Simulation summary

We ran CCSD(T)//ωB97X-D3(BJ) on the protolytic elimination of CH4 from BCl(CH3)2 + HCl to form BCl2CH3 in the gas phase and found that its Δ_rH(298 K) is -77.1 kJ mol⁻¹.

We ran ωB97M-V//ωB97X-D3(BJ) on the gas-phase ligand exchange Ni(acac)2 + SiH3N(CH3)2 → Ni(N(CH3)2)(acac) + SiH3OC(CH3)(CHC(CH3)(O)) (acac: acetylacetonate) (remark: not checked against measurements; a ground state's spin is unsure) and found that its Δ_rH(298 K) is 121.3 kJ mol⁻¹, its ΔG_r at 1 bar and 100 °C is 118.9 kJ mol⁻¹, its ΔG_r at 1 bar and 200 °C is 118.3 kJ mol⁻¹, its ΔG_r at 1 bar and 300 °C is 117.7 kJ mol⁻¹ and its ΔG_r at 1 bar and 400 °C is 117.1 kJ mol⁻¹.

When the gas-phase protolysis Ru(OH)Cl(CO)3 + H2O → Ru(OH)2(CO)3 + HCl is calculated with CCSD(T)//ωB97X-D3(BJ) (remark: the same calculation in ωB97M-V missed its lab check on transition metals' reaction enthalpies), the Δ_rH(298 K) is 87.4 kJ mol⁻¹.

When the gas-phase protolysis SiH3Br + H2 → SiH4 + HBr is calculated with CCSD(T)//ωB97X-D3(BJ), the Δ_rH(298 K) is 70.5 kJ mol⁻¹.

When the gas-phase protolysis MoCp2Cl2 + HCOOH → Mo(HCOO)CpCl2 + CpH is calculated with ωB97M-V//ωB97X-D3(BJ) (remark: this method missed its lab check on transition metals' reaction enthalpies), the Δ_rH(298 K) is 46.2 kJ mol⁻¹, the ΔG_r at 1 bar and 100 °C is 36.7 kJ mol⁻¹, the ΔG_r at 1 bar and 200 °C is 34.3 kJ mol⁻¹, the ΔG_r at 1 bar and 300 °C is 31.9 kJ mol⁻¹ and the ΔG_r at 1 bar and 400 °C is 29.5 kJ mol⁻¹.

When the protolytic elimination of HCl from BCl2NH2 + NH3 to form BCl(NH2)2 in the gas phase is calculated with CCSD(T)//ωB97X-D3(BJ), the Δ_rH(298 K) is -15.2 kJ mol⁻¹.

We ran PW6B95-D3(BJ)//ωB97X-D3(BJ) on the gas-phase protolysis Al(CH3)Cl2 + HCl → AlCl3 + CH4 and found that its Δ_rH(298 K) is -141.2 kJ mol⁻¹.

When the gas-phase protolysis PtCl2(CO)2 + CH3C(O)OH → Pt(CH3C(O)O)Cl(CO)2 + HCl is calculated with PBE0-D3(BJ)//ωB97X-D3(BJ) (remark: the same calculation in ωB97M-V missed its lab check on transition metals' reaction enthalpies; a species has a lower, rearranged form), the Δ_rH(298 K) is 68.7 kJ mol⁻¹.

We ran CCSD(T)//ωB97X-D3(BJ) on the protolytic elimination of CH4 from SiH(CH3)3 + HBr to form SiHBr(CH3)2 in the gas phase and found that its Δ_rH(298 K) is -103.8 kJ mol⁻¹.

We ran ωB97M-V//ωB97X-D3(BJ) on the gas-phase ligand-exchange reaction GeH4 + BCl3 → GeH3Cl + BHCl2 (remark: not checked against measurements) and found that its Δ_rH(298 K) is 8.0 kJ mol⁻¹, its ΔG_r at 1 bar and 100 °C is -1.2 kJ mol⁻¹, its ΔG_r at 1 bar and 200 °C is -3.7 kJ mol⁻¹, its ΔG_r at 1 bar and 300 °C is -6.1 kJ mol⁻¹ and its ΔG_r at 1 bar and 400 °C is -8.4 kJ mol⁻¹.

When the gas-phase oxidative addition W(CO)5 + CH3OH → WH(CH3O)(CO)5 is calculated with ωB97M-V//ωB97X-D3(BJ) (remark: this method missed its lab check on transition metals' reaction enthalpies; the path may end in a higher isomer of the product), the Δ_rH(298 K) is -42.0 kJ mol⁻¹, the ΔG_r at 1 bar and 100 °C is 14.5 kJ mol⁻¹, the ΔG_r at 1 bar and 200 °C is 29.9 kJ mol⁻¹, the ΔG_r at 1 bar and 300 °C is 45.0 kJ mol⁻¹ and the ΔG_r at 1 bar and 400 °C is 60.0 kJ mol⁻¹.

When the gas-phase ligand exchange Cu(acac)2 + SiH2I2 → Cu(acac)I + SiH2IOC(CH3)(CHC(CH3)(O)) (acac: acetylacetonate) is calculated with PW6B95-D3(BJ)//ωB97X-D3(BJ) (remark: not checked against measurements), the Δ_rH(298 K) is -11.4 kJ mol⁻¹.

When the protolytic elimination of CH4 from Sn(CH3)Cl3 + HCl to form SnCl4 in the gas phase is calculated with ωB97M-V//ωB97X-D3(BJ), the Δ_rH(298 K) is -68.0 kJ mol⁻¹, the ΔG_r at 1 bar and 100 °C is -59.6 kJ mol⁻¹, the ΔG_r at 1 bar and 200 °C is -57.3 kJ mol⁻¹, the ΔG_r at 1 bar and 300 °C is -54.9 kJ mol⁻¹ and the ΔG_r at 1 bar and 400 °C is -52.3 kJ mol⁻¹.

When the protolytic elimination of CH4 from Pt(CH3)2(CO)2 + CH3OH to form Pt(CH3O)(CH3)(CO)2 in the gas phase is calculated with PBE0-D3(BJ)//ωB97X-D3(BJ) (remark: the same calculation in ωB97M-V missed its lab check on transition metals' reaction enthalpies), the Δ_rH(298 K) is -12.3 kJ mol⁻¹.

When the gas-phase abstraction Cu(Me-amd) + OH → Cu(CH3NC(CH3)NCH2) + H2O (Me-amd: N,N'-dimethylacetamidinate) is calculated with r2SCAN-D4//ωB97X-D3(BJ) (remark: the same calculation in ωB97M-V missed its lab check on transition metals' reaction enthalpies), the Δ_rH(298 K) is -189.1 kJ mol⁻¹.

When the gas-phase ligand-exchange reaction SiH3N(CH3)2 + SiF4 → SiH2FN(CH3)2 + SiHF3 is calculated with CCSD(T)//ωB97X-D3(BJ) (remark: not checked against measurements), the Δ_rH(298 K) is -11.6 kJ mol⁻¹.

We ran r2SCAN-D4//ωB97X-D3(BJ) on the gas-phase ligand-exchange reaction WBr5 + AlCl3 → WBr4Cl + AlBrCl2 (remark: not checked against measurements; strong spin-orbit coupling is left out) and found that its Δ_rH(298 K) is 1.0 kJ mol⁻¹.

When the gas-phase protolysis ScCp2Cl + HI → ScCp2I + HCl is calculated with r2SCAN-D4//ωB97X-D3(BJ) (remark: the same calculation in ωB97M-V missed its lab check on transition metals' reaction enthalpies), the Δ_rH(298 K) is 4.7 kJ mol⁻¹.

We ran PW6B95-D3(BJ)//ωB97X-D3(BJ) on the gas-phase abstraction TaH3Cp2 + Br → TaH2Cp2 + HBr (remark: the same calculation in ωB97M-V missed its lab check on transition metals' reaction enthalpies; strong spin-orbit coupling is left out) and found that its Δ_rH(298 K) is -98.5 kJ mol⁻¹.

We ran CCSD(T)//ωB97X-D3(BJ) on the gas-phase protolysis WOCl4 + CH3CH2OH → WO(CH3CH2O)Cl3 + HCl (remark: the same calculation in ωB97M-V missed its lab check on transition metals' reaction enthalpies) and found that its Δ_rH(298 K) is -43.2 kJ mol⁻¹.

We ran ωB97M-V//ωB97X-D3(BJ) on the gas-phase protolysis SiCl3F + HCl → SiCl4 + HF and found that its Δ_rH(298 K) is 53.4 kJ mol⁻¹, its ΔG_r at 1 bar and 100 °C is 58.4 kJ mol⁻¹, its ΔG_r at 1 bar and 200 °C is 59.7 kJ mol⁻¹, its ΔG_r at 1 bar and 300 °C is 61.0 kJ mol⁻¹ and its ΔG_r at 1 bar and 400 °C is 62.2 kJ mol⁻¹.

We ran PBE0-D3(BJ)//ωB97X-D3(BJ) on gas-phase RuOF4 + (CH3)2NNH2 ⟶ RuO(CH3N(CH3)NH)F3 + HF (remark: the same calculation in ωB97M-V missed its lab check on transition metals' reaction enthalpies; spin-contaminated) and found that its Δ_rH(298 K) is -156.2 kJ mol⁻¹.

When the gas-phase reaction Mo(N(CH3)2)4 + cyclo[OSiH2OSiH2] → Mo(OSiH2OSiH2N(CH3)2)(N(CH3)2)3 (second reactant: a molecular model of a siloxane ring of two Si; surface modeled: silica) is calculated with r2SCAN-D4//ωB97X-D3(BJ) (remark: not checked against measurements), the Δ_rH(298 K) is -128.2 kJ mol⁻¹.

When the gas-phase oxidative addition RhCp(CO) + H2S → RhHCp(SH)(CO) is calculated with PBE0-D3(BJ)//ωB97X-D3(BJ) (remark: the same calculation in ωB97M-V missed its lab check on transition metals' reaction enthalpies), the Δ_rH(298 K) is -154.5 kJ mol⁻¹.